1. Ti$_{4}$AgAl$_{3}$ (Pmmm, No. 47): PET-OMAD-S (machine-learned potential) (remark: without LO-TO splitting) highest Γ-point phonon frequency 319 cm^-1